Compound  System  Theory  Remark  Result
reduced-density amorphous InGaZnO$_{4}$ (ρ = 5.24 g cm⁻³)  O atom (bonded to 1 In and 2 Zn at 1.87 to 2.02 Å), pristine structure from quench run 7  r²SCAN  such values missed their lab check; a learned potential made the glass  ¹⁷O quadrupole coupling C_Q (eQV_zz/h) 4.68 MHz; η (EFG) 0.77
amorphous indium gallium zinc oxide with an atomic ratio of In:Ga:Zn = 2:1:1  O atom (bonded to 2 In, 1 Ga and 1 Zn; 2.83 Å from the defect) at interstitial H (charge -1; as H on metal; nearest metals Zn at 1.6 Å, In at 1.8 Å, In at 3.2 Å, In at 3.4 Å and Ga at 3.5 Å)  r²SCAN  such values missed their lab check; a learned potential made the glass; usually not the lowest form at this charge; includes a lasting rearrangement of the glass; the sign means little, as η is near 1  ¹⁷O quadrupole coupling C_Q (eQV_zz/h) -2.98 MHz; η (EFG) 0.99
amorphous indium gallium zinc oxide with an atomic ratio of In:Ga:Zn = 1:2:1  O atom (bonded to 4 Zn; 2.70 Å from the defect) at interstitial H (charge -1; as a hydroxyl; nearest metals Zn at 2.4 Å, Ga at 2.5 Å, Zn at 2.6 Å, Ga at 2.7 Å and Zn at 2.7 Å)  LAK on r²SCAN geometries  such values missed their lab check; a learned potential made the glass; it may ionize in a larger cell; metals trap two of the electrons, and in HSE06 such forms are almost never as stable as charge +1; the sign means little, as η is near 1  ¹⁷O quadrupole coupling C_Q (eQV_zz/h) -1.65 MHz
amorphous oxide of Ga and Zn in the atomic ratio 1:5  O atom (bonded to 1 Ga and 2 Zn; 3.94 Å from the defect) at interstitial H (charge -1; as H on metal; nearest metals Ga at 1.6 Å, Zn at 2.0 Å, Zn at 2.8 Å, Zn at 2.9 Å and Zn at 3.1 Å)  LAK on r²SCAN geometries  such values missed their lab check; a learned potential made the glass; usually not the lowest form at this charge; includes a lasting rearrangement of the glass; the sign means little, as η is near 1  ¹⁷O quadrupole coupling C_Q (eQV_zz/h) -4.12 MHz
amorphous In-Ga-Zn oxide (In:Ga:Zn = 1:3:6)  O atom (bonded to 1 Ga and 3 Zn; 2.83 Å from the defect) at interstitial H (charge -1; as H on metal; nearest metals Zn at 1.6 Å, Zn at 1.6 Å, In at 2.7 Å, Zn at 3.1 Å and Zn at 3.2 Å)  LAK on r²SCAN geometries  such values missed their lab check; a learned potential made the glass; usually not the lowest form at this charge; includes a lasting rearrangement of the glass  ¹⁷O quadrupole coupling C_Q (eQV_zz/h) -0.63 MHz